First-principles data

Compound	Space group	Case	Functional	Remark	Result
single iridium atom adsorbed on the silicon-terminated (011) face of IrSi in the MnP structure	-	ideal bulk truncation, energetically most favorable termination	PBEsol + transition-state theory with r2SCAN vibrations	the same calculation in r2SCAN missed its lab check on pure metals' adatoms; the perfect crystal would probably distort at 0 K; a lower path may exist; the crystal distorts easily, so it may depend on the cell	log10 D_defect (cm²/s) at 300 °C, ∥ [100] -16.8
ScSi	No. 63	silicon-site vacancy	RPBE + transition-state theory with r2SCAN vibrations	the same calculation in r2SCAN missed its lab check on diffusion in compounds; a lower path may exist	base-10 logarithm of the a-axis defect diffusivity in cm²/s at 300 °C -32.2
the Ti adatom on Si/Ti-terminated FeB-type TiSi(010)	-	ideal cut	PBEsol + transition-state theory with r2SCAN vibrations	the same calculation in r2SCAN missed its lab check on pure metals' adatoms; its lowest form is Ti on Si's site plus Si adatom; uses lower magnetic states in which it wasn't relaxed; this ideal face wouldn't be stable in equilibrium	decimal logarithm of the defect diffusivity in cm²/s for surface migration across [001] at 300 °C -14.0; log10 [δ_sD_s (cm³/s)] across [001], 100 °C, stoichiometric compound -41.3; log10 [δ_sD_s (cm³/s)] across [001], 300 °C, stoichiometric compound -29.8; log10 [δ_sD_s (cm³/s)] across [001], 400 °C, stoichiometric compound -26.6
copper vacancy on the (20-1)-oriented surface of C2/m-structured CuAl with both Al and Cu in the terminating layer	-	ideal cut, cell with β = 125°	r2SCAN + transition-state theory with r2SCAN vibrations	this method missed its lab check on pure metals' adatoms; a lower path may exist; a lower form of the defect may exist; another, rearranged cut of this plane is lower; this ideal face wouldn't be stable in equilibrium	log10 D_defect (cm²/s) at 300 °C, ∥ [0-10] -13.3; log10 of the surface diffusion coefficient for mass transport times layer thickness, δD_s in cm³/s, at 100 °C along [0-10] for the stoichiometric crystal -31.0; log10 of the surface diffusion coefficient for mass transport times layer thickness, δD_s in cm³/s, at 300 °C along [0-10] for the stoichiometric crystal -23.3; log10 of the surface diffusion coefficient for mass transport times layer thickness, δD_s in cm³/s, at 400 °C along [0-10] for the stoichiometric crystal -21.1
Si vacancy on the Si-terminated (010) surface of CrB-type ZrSi	-	ideal bulk truncation, energetically most favorable termination	RPBE + transition-state theory with r2SCAN vibrations	the same calculation in r2SCAN missed its lab check on pure metals' adatoms	log10 D_defect (cm²/s) at 300 °C, ∥ [001] -18.7; log10 of the surface diffusion coefficient for mass transport times layer thickness, δD_s in cm³/s, at 100 °C along [001] for the stoichiometric crystal -54.8; log10 of the surface diffusion coefficient for mass transport times layer thickness, δD_s in cm³/s, at 300 °C along [001] for the stoichiometric crystal -39.1; log10 of the surface diffusion coefficient for mass transport times layer thickness, δD_s in cm³/s, at 400 °C along [001] for the stoichiometric crystal -34.8
Ru2Si	No. 62	silicon-site vacancy	RPBE + transition-state theory with r2SCAN vibrations	the same calculation in r2SCAN missed its lab check on diffusion in compounds; its lowest form is Ru vacancy plus Ru on Si's site	base-10 logarithm of the b-axis defect diffusivity in cm²/s at 300 °C -17.5
Rh vacancy on Rh-terminated Pnma Rh2Si(100)	-	ideal bulk truncation, energetically most favorable termination	PBEsol + transition-state theory with r2SCAN vibrations	the same calculation in r2SCAN missed its lab check on pure metals' adatoms; a lower path may exist; a lower form of the defect may exist	decimal logarithm of the defect diffusivity in cm²/s for surface migration across [010] at 300 °C -22.3; log10 [δ_sD_s (cm³/s)] across [010], 100 °C, stoichiometric compound -44.6; log10 [δ_sD_s (cm³/s)] across [010], 300 °C, stoichiometric compound -32.0; log10 [δ_sD_s (cm³/s)] across [010], 400 °C, stoichiometric compound -28.6
Al3Ni	Pnma	Ni vacancy	PBEsol + transition-state theory with r2SCAN vibrations	the same calculation in r2SCAN missed its lab check on diffusion in compounds	base-10 logarithm of the b-axis defect diffusivity in cm²/s at 300 °C -20.6